DFT results

B3 AlAs, W replacing Al, RTA at 300 K, q = +1, S = 2/2, n_def = 1×10²⁰ cm⁻³, without phonon–carrier scattering | PBEsol (partly with r2SCAN force constants) + T-matrix and Boltzmann transport (remark: the same calculation in r2SCAN missed its lab check on dopants that give free carriers; the defect's scattering is probably a little low; leaves out scattering by the defect's spin or reorientation) | phonon frequency (below which 50% of the heat is carried): 2.1 THz | phonon mean free path (below which 50% of the heat is carried): 87 nm
cubic BN (No. 216), O replacing N, charge state +1, free-carrier scattering neglected, defect concentration 1 × 10²⁰ cm⁻³, T = 300 K, RTA | HSE06 (partly with r2SCAN force constants) + T-matrix and Boltzmann transport (remark: the same calculation in r2SCAN missed its lab check on dopants that give free carriers; the defect's scattering is probably a little low) | phonon frequency (below which 50% of the heat is carried): 9.1 THz | phonon mean free path (below which 50% of the heat is carried): 420 nm
wurtzite GaN, H in an interstitial position, charge state -1, free-carrier scattering neglected, defect concentration 1 × 10²⁰ cm⁻³, T = 300 K, RTA | r2SCAN + T-matrix and Boltzmann transport (remark: this method missed its lab check on dopants that give free carriers; the defect's scattering is probably a little low) | phonon frequency (below which 50% of the heat is carried): 2.5 THz | phonon mean free path (below which 50% of the heat is carried): 540 nm
m-HfO2, Sn replacing Hf, charge state -2, free-carrier scattering neglected, defect concentration 1 × 10²⁰ cm⁻³, T = 300 K, RTA | PBEsol (partly with r2SCAN force constants) + T-matrix and Boltzmann transport (remark: the same calculation in r2SCAN missed its lab check on dopants that give free carriers; the defect's scattering is probably a little low; the host's anharmonic force constants fit less well than usual) | phonon frequency (below which 50% of the heat is carried): 2.1 THz | phonon mean free path (below which 50% of the heat is carried): 38 nm
alpha-Al2O3, Zr replacing Al, charge state +1, free-carrier scattering neglected, defect concentration 1 × 10²⁰ cm⁻³, T = 300 K, RTA | r2SCAN + T-matrix and Boltzmann transport (remark: this method missed its lab check on dopants that give free carriers; the defect's scattering is probably a little low) | phonon frequency (below which 50% of the heat is carried): 4.7 THz | phonon mean free path (below which 50% of the heat is carried): 40 nm
rhombohedral ZnInGaO4 (No. 160), Sc replacing In, chemically ordered cell with 1 × 10²⁰ neutral defects per cm³, at 300 K within the relaxation time approximation | r2SCAN + T-matrix and Boltzmann transport (remark: this method missed its lab check; the real, disordered material conducts heat much less well) | phonon frequency (below which 50% of the heat is carried): 1.7 THz | phonon mean free path (below which 50% of the heat is carried): 190 nm
cubic BAs (No. 216), Sb replacing B, 1e20 neutral defects per cm³ at 300 K, in the relaxation time approximation | r2SCAN + T-matrix and Boltzmann transport (remark: this method missed its lab check; rough, as its electronic state depends on the k-points; rough, as an atom is too loosely held to be harmonic) | phonon frequency (below which 50% of the heat is carried): 4.6 THz | phonon mean free path (below which 50% of the heat is carried): 93 nm
diamond cubic Si (Fd-3m), interstitial B, charge +1, no free-carrier scattering, 1e20 defects/cm³, 300 K, relaxation-time approximation | HSE06 (partly with r2SCAN force constants) + T-matrix and Boltzmann transport (remark: the same calculation in r2SCAN missed its lab check on dopants that give free carriers; from a small supercell, whose images affect the defect strongly) | phonon frequency (below which 50% of the heat is carried): 1.8 THz | phonon mean free path (below which 50% of the heat is carried): 1500 nm